Within hybrid DFT (HSE06), CsAgCuNbTe4 (space group Ama2) is found to have a calculated E$_g$ of 1.68 eV.
Within an optimally tuned hybrid with spin-orbit coupling, Pd$_2$I$_3$Br (space group C222$_1$, no. 20) is found to have a calculated E$_g$ of 2.11 eV.
HfZrWC3 (space group P3m1) was studied in DFT-PBEsol, where its calculated E$_g$ equals 0.00 eV.
Within DFT (r2SCAN), Zr$_2$ZnIn$_3$ (space group Cmmm, no. 65) is found to have a calculated E$_g$ of 0.00 eV.
Within DFT (r2SCAN), Na$_2$As (space group I4/mcm, no. 140) is found to have a calculated E$_g$ of 0.00 eV.
SrB$_2$O$_4$ (space group Pbcn, no. 60) was studied in hybrid DFT (HSE06), where its calculated E$_g$ equals 6.83 eV.
Be$_2$PN$_3$ (space group Pnma, no. 62) was studied in evGW0, where its calculated E$_g$ equals 6.89 eV.
Li$_2$YZr$_2$N$_4$ (space group R$\bar{3}$m, no. 166) was studied in DFT-PBEsol, where its calculated E$_g$ equals 0.00 eV.
Within hybrid DFT (HSE06), K2Cd2W2Te4Br3Cl3 (space group P-1) is found to have a calculated E$_g$ of 0.00 eV.
Within hybrid DFT (HSE06), BaSr$_3$O$_4$ (space group R$\bar{3}$, no. 148) is found to have a calculated E$_g$ of 4.32 eV.
ZnGaO(BO3) (space group Pnma) was studied in DFT (r2SCAN), where its calculated E$_g$ equals 3.40 eV.
Sr2AuScO4 (space group Imma) was studied in DD-RSH-CAM with spin-orbit coupling, where its calculated E$_g$ equals 3.92 eV.